Calculated properties

We ran LDA (VWN) on zirconium orthogermanate (Cmmm) and found that its hole mass (harmonic mean over directions) is 1.691 m_e.
When Mg8S7Se (P3m1) (+1% uniaxial strain along [0001]) is calculated with DFT-r2SCAN, the hole mass (harmonic mean over directions) is 0.742 m_e.